Simulation summary

We ran HSE06 on HfGe3O8 [No. 9] and found that its calculated bandgap is 4.46 eV. When In4Al3P5As2 [No. 160] (at 4 GPa) is calculated with HSE06, the calculated bandgap is 1.70 eV. We ran HSE06 on orthorhombic perovskite SrZrO3 [No. 62] and found that its calculated bandgap is 5.33 eV. We ran vdW-DF3-opt2 on Zr2PbP [No. 194] (-0.5% biaxial strain in the (10-10) plane) and found that its calculated bandgap is 0.00 eV. We ran r²SCAN on MnFeHfGa2 [I-4m2] (on the lattice of MnFeHfSi2) and found that its calculated bandgap is 0.00 eV. When Sc2Cu11AuIn2 [I4/mmm] is calculated with PBEsol, the calculated bandgap is 0.00 eV. When C3H12InN [No. 160] is calculated with RS-DDH, the calculated bandgap is 7.49 eV. We ran PBEsol0 on RbLiGeF6 [No. 149] and found that its calculated bandgap is 9.40 eV.